Compound	Space group	Case	Theory	Result
TaSe2 (tantalum diselenide)	Fmm2	under biaxial strain of +1% in the (010) plane	DFT-LDA	density of states within about 0.2 eV of the Fermi level 0.845 states/eV per atom; mean Fermi velocity 2.586 10⁵ m/s
Nb (niobium metal)	-	under biaxial strain of -1.6% in the (110) plane	DFT (PBEsol)	density of states within about 0.2 eV of the Fermi level 1.509 states/eV per atom; mean Fermi velocity 5.611 10⁵ m/s; energy relative to the unstrained cell 5.161 meV/atom; mean in-plane stress, positive in tension -2.510 GPa
1T''-vanadium ditelluride	C2/m	applied [100]–[010] shear of +3.6%	rev-vdW-DF2	density of states within about 0.2 eV of the Fermi level 0.573 states/eV per atom; energy relative to the unstrained cell 3.434 meV/atom; shear stress 1.250 GPa
niobium selenide Nb5Se4	I4/m	under biaxial strain of +3% in the (110) plane	HSE06 hybrid DFT	density of states within about 0.2 eV of the Fermi level 0.388 states/eV per atom
intermetallic Ta3Pt2	I4/mmm	-	AM05	density of states within about 0.2 eV of the Fermi level 0.714 states/eV per atom
intermetallic Cu5Sn	Cmmm	at the lattice parameters of Ni5Sn	AM05	density of states within about 0.2 eV of the Fermi level 0.271 states/eV per atom
magnesium lanthanum nitride MgLa3N	Pmmm	-	r2SCAN meta-GGA	density of states within about 0.2 eV of the Fermi level 0.971 states/eV per atom; shear modulus (Hill average) 24.00 GPa; Young's modulus (Hill average) 60.70 GPa; Poisson's ratio (Hill average) 0.265; longitudinal speed of sound in a polycrystal 3.737 km/s; transverse speed of sound in a polycrystal 2.114 km/s
barium vanadium oxide Ba2V2O5	P4/mmm	-	r2SCAN meta-GGA	density of states within about 0.2 eV of the Fermi level 0.441 states/eV per atom